{"formula": "hydroxylated α-Al2O3(0001), with 15.3 bridging OH per nm²", "case": "band of the symmetric C-H stretch of CH3 bonded to C (2 modes per cell) at the reacting site after the step O-H* + Hf(MeCp)2Me(OMe) → O-Hf(MeCp)2(OMe)* + CH4, 1.4 nm² cell", "xc": "r2SCAN+rVV10", "remark": "the product may have lower forms", "avg. bond length (stretching bonds) [Å]": 1.095, "axial component of the bond's Cartesian interatomic force constant [eV/Å²]": 29.1}
{"formula": "hydroxylated α-cristobalite SiO₂(101) (single silanols, 4.9 OH/nm²)", "case": "band of the Si-O stretch of OH bonded to Si (mixed with the motion of the slab's own bonds; the higher in wavenumber of 2 such; one mode per cell) at the reacting site after the step O-H* + Mo(NtBu)2(NMe2)2 → O-Mo(NtBu)2(NMe2)* + HNMe2, 1.6 nm² supercell", "xc": "r2SCAN+rVV10", "remark": "the product may have lower forms", "avg. bond length (stretching bonds) [Å]": 1.617, "axial component of the bond's Cartesian interatomic force constant [eV/Å²]": 27.0, "contribution of the assigned motion to the band [%]": 72}
{"formula": "H-terminated Ge(110) (apart from the reaction site)", "case": "band of the Ge-H stretch of GeH bonded to three Ge (one mode per cell) at the reacting site before the step SiH4(g) → SiH3* + H* (at two bonded surface atoms (bare Ge and bare Ge)), 1.4 nm² supercell", "xc": "PBEsol", "avg. bond length (stretching bonds) [Å]": 1.558}
{"formula": "fluorinated rutile SnO2(110), with 4.7 terminal F and 4.7 bridging F per nm²", "case": "band of the Sn-F stretch of F bonded to Sn (6 modes per cell), 1.3 nm² supercell", "xc": "r2SCAN+rVV10", "avg. bond length (stretching bonds) [Å]": 1.904, "axial component of the bond's Cartesian interatomic force constant [eV/Å²]": 23.2}
{"formula": "β-Si3N4(0001) with 6.0 NH2 and 6.0 NH per nm²", "case": "band of the symmetric N-H stretch of weakly hydrogen-bonded NH2 bonded to Si (3 modes per cell) at the reacting site before the step N-H* + HfCp(NMe2)3 → N-Hf(C5H5)(NMe2)2* + HNMe2, 1.5 nm² cell", "xc": "PBEsol", "avg. bond length (stretching bonds) [Å]": 1.023}
{"formula": "AlN(10-10), with one NH2 on each top Al and one H on each top N", "case": "band of the Al-N stretch of NH2 bonded to Al and Hf (mixed with the motion of the slab's own bonds; one mode per cell) at the reacting site after the step N-H* + Hf(NMe2)4 → N-Hf(NMe2)3* + HNMe2, 0.9 nm² cell", "xc": "PBEsol", "remark": "the product may have lower forms", "avg. bond length (stretching bonds) [Å]": 1.882}
{"formula": "(2×1) Si(001) with H termination everywhere else", "case": "band of the Si-Si stretch of SiH3 bonded to Si (mixed with the motion of the slab's own bonds; 2 modes per cell) at the reacting site after the step Si2H6(g) → SiH3* + SiH3* (at the two atoms of one dimer (bare Si and bare Si)), 2.4 nm² supercell", "xc": "r2SCAN+rVV10", "remark": "the product may have lower forms", "avg. bond length (stretching bonds) [Å]": 2.335, "axial component of the bond's Cartesian interatomic force constant [eV/Å²]": 9.1, "contribution of the assigned motion to the band [%]": 68}
{"formula": "hydroxylated monoclinic ZrO₂(1̄11) slab carrying 4.5 bridging OH groups per square nanometer", "case": "band of the antisymmetric Si-C stretch of CH3 bonded to Si (mixed with the rock of CH3 bonded to Si; one mode per cell) at the reacting site after the step O-H* + SiMe3(NMe2) → O-SiMe3* + HNMe2, 1.3 nm² supercell", "xc": "r2SCAN+rVV10", "remark": "the product may have lower forms", "avg. bond length (stretching bonds) [Å]": 1.869, "axial component of the bond's Cartesian interatomic force constant [eV/Å²]": 14.5, "contribution of the assigned motion to the band [%]": 48}